Calculations on the (110) surface of Al2SiS (I-42d) (15.7 Å film) with DFT-LDA yield an electron affinity (EA) of 4.61 eV.

With HSE06 hybrid DFT, we obtain for a slab model of the (110) surface of ThSe (thorium monoselenide) (approximately 10 Å thick, with Y on the outermost Th sites) a density of states within about 0.2 eV of the Fermi energy of 0.460 states/eV per atom.

Calculations on a neutral missing Pt atom (v$_{\mathrm{Pt}}$) (site 1 of 3) in Yb$_3$Pt$_4$ (R$\bar{3}$) (supercell of 28 atoms) with MN12-SX yield a density of states within about 0.4 eV of the Fermi energy of 0.334 states/eV per atom.

Calculations on PbRuO$_3$ (P2$_1$/m) with rVV10 yield an atomic volume of 13.6 Å3/atom.

Calculations on a neutral S-on-Te antisite (S$_{\mathrm{Te}}$) (next to 2 Mo and 1 W) in a sheet of ordered W$_{0.5}$Mo$_{0.5}$STe (supercell of 36 atoms) with HSE06 hybrid DFT (remark: doubtful) yield an E$_{vac}$ − E$_{VBM}$ of 4.78 eV.

With r2SCAN meta-GGA, we obtain for In2Ga6As3PSb4 (Fmm2) a calculated E$_{gap}$ of 0.19 eV.

Calculations on a Ru-for-Ga substitution (Ru$_{\mathrm{Ga}}$) in β-gallium selenide (P6$_3$/mmc) (1-in-16 replacement) with PBEsol+DMFT yield a max. long-lived d moment (PM state) of 0.383 μ_B and a largest instantaneous d-shell moment m$_{inst}$ of 1.512 μ_B.

Calculations on a nanosheet of AlTe (aluminum monotelluride) with r2SCAN meta-GGA yield an a-axis length of 4.106 angstrom, a b of 23.75 angstrom, an avg. NN distance r$_{NN}$ of 2.610 angstrom, a vertical height h between the lowest and highest atoms of 5.639 angstrom and an avg. distance from Te to its 3 NNs of 2.683 angstrom.